Simulation summary

Crystal, System, Method, Remark, Initial-state oxygen 1s core-electron binding energy minus its mean value in the film without defects [eV], "ΔE_B(O 1s, initial state) with respect to the same site in the defect-free cell [eV]"
low-density a-InGaZnO4 model with ρ = 4.75 g·cm⁻³, "O atom (bonded to 1 In and 2 Ga; 3.45 Å from the defect) at interstitial H (charge -1; as a hydroxyl; nearest metals In at 2.5 Å, Zn at 2.5 Å, In at 2.8 Å, Ga at 2.9 Å and In at 3.0 Å)", r2SCAN, "not checked against measurements; a learned potential made the glass; metals trap two of the electrons, and in HSE06 such forms are almost never as stable as charge +1; without the cell's charged background, about 0.2 eV higher per unit of positive charge; with the core hole its sign may differ", -0.08, -0.03